{"formula": "uncovered (111) face of copper", "case": "C atom (in CH3; bonded to 3 H, and to 3 Cu of the surface) of the adsorbed product of the step InMe3 → InMe2* + Me*, adsorbed at a surface density of 1.14 × 10¹⁴ per cm²", "xc": "r2SCAN+rVV10", "remark": "the product may have lower forms", "bond length d(C-H) [Å]": 1.10, "shortest C(adsorbate)–Cu(surface) bond length [Å]": 2.19, "maximum bond length r_max(C–Cu_surf) [Å]": 2.22, "height above the topmost non-hydrogen atom of the adsorbate-free surface [Å]": 1.7}
{"formula": "hydroxylated anatase TiO2(001) surface (4.7 terminal OH/nm²)", "case": "C atom (in C4H9O; bonded to 3 H and C; one of 3 alike) of the adsorbed product of the step OH* + tBuOH → OtBu* + H2O, adsorbed at a surface density of 0.78 × 10¹⁴ per cm²", "xc": "r2SCAN+rVV10", "remark": "the real surface's full reconstruction is left out; the product may have lower forms", "bond length d(C-H) [Å]": 1.09, "bond length d(C-C) [Å]": 1.52, "height above the topmost non-hydrogen atom of the adsorbate-free surface [Å]": 2.1}
{"formula": "low-cristobalite SiO2 (101) facet terminated by single silanols at 4.9/nm²", "case": "C atom (in C2H6Al; bonded to 3 H and C) of the adsorbed product of the step O-AlEt2* → O-AlHEt* + CH2=CH2 (earlier: AlEt3 monomer binds at O-H and loses Et as C2H6), adsorbed at a surface density of 0.61 × 10¹⁴ per cm²", "xc": "r2SCAN+rVV10", "remark": "the product may have lower forms", "bond length d(C-H) [Å]": 1.09, "bond length d(C-C) [Å]": 1.54, "height above the topmost non-hydrogen atom of the adsorbate-free surface [Å]": 1.8}
{"formula": "bare Si(100) in the p(2×2) buckled-dimer reconstruction", "case": "C atom (bonded to H and 2 C, and to Si of the surface; one of 2 alike) of intact adsorbed phenol, adsorbed at a surface density of 0.85 × 10¹⁴ per cm²", "xc": "r2SCAN+rVV10", "bond length d(C-H) [Å]": 1.09, "bond length d(C-C) [Å]": 1.50, "d(C–Si_surf) [Å]": 1.96, "height above the topmost non-hydrogen atom of the adsorbate-free surface [Å]": 1.7}
{"formula": "uncovered (111) face of iridium", "case": "C atom (bonded to 2 H, N and C) of intact adsorbed HNEtMe, adsorbed at a surface density of 0.98 × 10¹⁴ per cm²", "xc": "r2SCAN+rVV10", "bond length d(C-H) [Å]": 1.10, "bond length d(C-N) [Å]": 1.49, "bond length d(C-C) [Å]": 1.51, "height above the topmost non-hydrogen atom of the adsorbate-free surface [Å]": 3.0}
{"formula": "amorphous Al2O3 surface at a coverage of 7.2 OH per nm²", "case": "C atom (bonded to 3 H and C; one of 4 alike) of intact adsorbed Hf(OEt)4, adsorbed at a surface density of 0.45 × 10¹⁴ per cm²", "xc": "r2SCAN+rVV10", "remark": "one small patch, and a learned potential made the glass; the surface is metastable, as it has a lower form; a bond of the surface opens", "bond length d(C-H) [Å]": 1.09, "bond length d(C-C) [Å]": 1.52, "height above the topmost non-hydrogen atom of the adsorbate-free surface [Å]": 4.1}
{"formula": "bare θ-TaN(0001), ending in Ta", "case": "C atom (in C2H5O; bonded to 3 H and C) of reacted EtOH (split into C2H5O (on Ta) and H (on Ta)), coverage 1.12 per nm²", "xc": "r2SCAN+rVV10", "remark": "the surface is metastable, as it has a lower form; other products may be lower", "bond length d(C-H) [Å]": 1.09, "bond length d(C-C) [Å]": 1.50, "height above the topmost non-hydrogen atom of the adsorbate-free surface [Å]": 3.5}
{"formula": "uncovered (0001) face of cobalt", "case": "C atom (bonded to 2 H and 2 C; one of 2 alike) of intact adsorbed BuNH2, adsorbed at a surface density of 1.19 × 10¹⁴ per cm²", "xc": "r2SCAN+rVV10", "bond length d(C-H) [Å]": 1.10, "bond length d(C-C) [Å]": 1.52, "height above the topmost non-hydrogen atom of the adsorbate-free surface [Å]": 3.5}
{"formula": "Ge(100)-(2×1), with one OH and one H on each dimer, and every OH on the same side of the row", "case": "C atom (in C4H10AlO; bonded to 3 H and Al) of the adsorbed product of the step O-H* + AlMe2(OiPr) → O-AlMe(OiPr)* + CH4, coverage 0.78 per nm²", "xc": "r2SCAN+rVV10", "remark": "the product may have lower forms", "bond length d(C-H) [Å]": 1.09, "bond length d(C-Al) [Å]": 1.95, "height above the topmost non-hydrogen atom of the adsorbate-free surface [Å]": 2.6}
{"formula": "bare, unpassivated (-111) surface of the monoclinic polymorph of HfO2", "case": "C atom (bonded to H and 3 F) of intact adsorbed CHF3, adsorbed at a surface density of 0.76 × 10¹⁴ per cm²", "xc": "r2SCAN+rVV10", "bond length d(C-H) [Å]": 1.10, "shortest C–F bond length [Å]": 1.32, "largest bonded C–F distance [Å]": 1.38, "height above the topmost non-hydrogen atom of the adsorbate-free surface [Å]": 1.7}
{"formula": "bare GaAs(110)", "case": "C atom (in C2H5; bonded to 2 H and C, and to Ga of the surface) of reacted GaEt3 (split into C4H10Ga (on As) and C2H5 (on Ga)), coverage 0.74 per nm²", "xc": "r2SCAN+rVV10", "remark": "other products may be lower", "bond length d(C-H) [Å]": 1.09, "bond length d(C-C) [Å]": 1.52, "d(C–Ga_surf) [Å]": 1.98, "height above the topmost non-hydrogen atom of the adsorbate-free surface [Å]": 1.6}
{"formula": "OH-terminated m-ZrO2(-111) (4.5 bridging OH nm⁻²)", "case": "C atom (bonded to 3 H and C; one of 4 alike) of intact adsorbed SiH2(NEt2)2, adsorbed at a surface density of 0.75 × 10¹⁴ per cm²", "xc": "r2SCAN+rVV10", "remark": "a bond of the surface opens", "bond length d(C-H) [Å]": 1.09, "bond length d(C-C) [Å]": 1.52, "height above the topmost non-hydrogen atom of the adsorbate-free surface [Å]": 3.0}
{"formula": "amorphous InGaZnO4 surface at a coverage of 6.9 OH per nm²", "case": "C atom (in C5H14NOSn; bonded to H, 2 C and Sn) of the adsorbed product of the step O-Sn(iPr)(NMe2)2* + H2O → O-Sn(iPr)(NMe2)(OH)* + HNMe2 (earlier: Sn(iPr)(NMe2)3 binds at O-H and loses NMe2 as HNMe2), adsorbed at a surface density of 0.86 × 10¹⁴ per cm²", "xc": "r2SCAN+rVV10", "remark": "one small patch, and a learned potential made the glass; the surface is metastable, as it has a lower form; the product may have lower forms", "bond length d(C-H) [Å]": 1.09, "shortest C-C bond distance [Å]": 1.52, "longest C–C bond length [Å]": 1.53, "bond length d(C-Sn) [Å]": 2.16, "height above the topmost non-hydrogen atom of the adsorbate-free surface [Å]": 2.7}
{"formula": "uncovered (110) face of tantalum", "case": "C atom (in C2H6N; bonded to 3 H and N; one of 2 alike) of the adsorbed product of the step Hf(NMe2)4 → Hf(NMe2)3* + NMe2*, adsorbed at a surface density of 0.81 × 10¹⁴ per cm²", "xc": "r2SCAN+rVV10", "remark": "the product may have lower forms", "bond length d(C-H) [Å]": 1.10, "bond length d(C-N) [Å]": 1.48, "height above the topmost non-hydrogen atom of the adsorbate-free surface [Å]": 2.8}
{"formula": "pristine GaN (10-10) facet", "case": "C atom (bonded to 3 H and N; one of 8 alike) of intact adsorbed Ti(NMe2)4, adsorbed at a surface density of 1.01 × 10¹⁴ per cm²", "xc": "r2SCAN+rVV10", "remark": "partly dissociated, with a bond stretched by over 18%", "bond length d(C-H) [Å]": 1.10, "bond length d(C-N) [Å]": 1.47, "height above the topmost non-hydrogen atom of the adsorbate-free surface [Å]": 2.3}
{"formula": "clean CoSi2(111) surface with Si–Co–Si trilayer termination", "case": "C atom (bonded to H and 2 C; one of 4 alike) of intact adsorbed HfCp(NMe2)3, adsorbed at a surface density of 0.91 × 10¹⁴ per cm²", "xc": "r2SCAN+rVV10", "remark": "partly dissociated, with a bond stretched by over 18%", "bond length d(C-H) [Å]": 1.08, "shortest C-C bond distance [Å]": 1.37, "longest C–C bond length [Å]": 1.43, "height above the topmost non-hydrogen atom of the adsorbate-free surface [Å]": 5.7}